r2SCAN gives monoclinic Ag2CuPtO4 (P2/m) a density of 8.50 g cm⁻³, an energy relative to competing phases of -14 meV per atom and a cohesive energy of 3.84 eV atom⁻¹.
r²SCAN+rVV10 predicts that Na2YBiS4 (C2) has a density of 4.36 g cm⁻³, an energy relative to competing phases of 29 meV per atom and a cohesive energy of 4.17 eV atom⁻¹.
r²SCAN+rVV10 predicts that monoclinic GeH4 (C2/c) has a density of 2.81 g cm⁻³, an energy relative to competing phases of 246 meV per atom and a cohesive energy of 2.44 eV atom⁻¹.
r²SCAN+U gives cubic Sr2NiRuO6 (Fm-3m) a density of 5.95 g cm⁻³, an energy relative to competing phases of 12 meV per atom and a N(EF) of 0.42 per eV per atom.